| Formula | Space group | System | Theory | Remark | Result |
|---|---|---|---|---|---|
| Mo(110) with half a monolayer of O adsorbed at three-fold hollows in a (2×1) pattern | - | O atom (bonded to H and C; donating an H bond to O) of intact adsorbed acetic acid, coverage 0.89 per nm² | r2SCAN ΔSCF on r2SCAN+rVV10 geometries | not checked against measurements | core-level O 1s binding-energy shift (relative to O bonded to H and C in gaseous AcOH, after adding the adsorbate-free surface's work function) -1.57 eV; initial-state part of the O 1s shift (relative to O bonded to H and C in gaseous AcOH, after adding the adsorbate-free surface's work function) 1.51 eV; final-state (screening) part of the O 1s shift (relative to O bonded to H and C in gaseous AcOH, after adding the adsorbate-free surface's work function) -3.08 eV |
| GaAs | F-43m | in biaxial tension in (111), equal strains in the plane, free along its normal | r²SCAN | - | strain normal to the plane (at 24% biaxial strain) -7.4 % |
| reaction CH* → C* + H* on Ni-terminated δ-Ni2Si(100) (axes b < a < c) | - | - | r2SCAN+rVV10//rev-vdW-DF2 | the same calculation in rev-vdW-DF2 missed its lab check | activation barrier from the adsorbed reactant 1.11 eV |
| InGaZnO4 (amorphous, bare surface) | - | O atom (bonded to C; one of 5 alike) of intact adsorbed dicobalt hexacarbonyl tert-butylacetylene, coverage 0.86 per nm² | r2SCAN on r2SCAN+rVV10 geometries | one small patch, and a learned potential made the glass; less sure, as electrons probably drifted into a level that the hole pulls down | Bader charge of O (with the core hole, counting its charge) -0.68 e; adsorbate's gain of Bader electrons with the core hole (which overstates the charge transfer) 0.09 |